Simulation summary

V_O–2H complex near the interface of a-HfO2 on a-InGa3Zn2O8, 0.2 Å from interface 1 on the amorphous HfO2 side by HSE06 (remark: one site in one model; includes a wider rearrangement of the stack; a lower structure may be missing; the passivant doesn't stay bonded at the defect; not checked against measurements) -> E_b relative to 2 free H atoms (positive if bound), E_F at the VBM of a-InGa3Zn2O8 10.97 eV, −ΔE for the capture of 2 free H atoms, E_F at midgap of a-InGa3Zn2O8 8.11 eV, binding energy against dissociation into 2 free H atoms (positive = bound), at E_F = E_C of amorphous InGa3Zn2O8 5.25 eV
planar-constrained layered hexagonal phase of Al0.67Sc0.33N with 4.17% of the cations replaced by Be and 4.17% of the anions by O, zero pressure, one Al30Sc16Be2N46O2 SQS by HSE06 on r2SCAN+rVV10 geometries (remark: this method missed its lab check) -> calculated electronic band gap (counting any defect levels) 2.81 eV